Calculated properties

Task: estimate the r2SCAN+rVV10 result for the reaction Ge-S + NH3 → Ge-NH2 + H-S of one molecule with one Ge-S bond in amorphous GeS2 (at one 2.14 Å bond picked for a low transition state, with the attacked Ge bonded to 3 S, and the leaving S to 2 Ge at an angle of 100° to the bond) (remark: a learned potential made the glass; the attacked bond doesn't fully break).
Answer: zero-point energy correction to the transition-state energy relative to the free gas and the empty glass -0.05 eV and ΔE_ZPE for the reaction (starting from the free gas and the empty glass) 0.00 eV